First-principles data

Sr2ScIn3O8 [Pmn2_1] by an optimally tuned hybrid (PBE-based, with a spin-orbit correction) -> calculated energy difference ΔEg between the smallest direct and fundamental band gaps using the optimally tuned (OT) hybrid 0.11 eV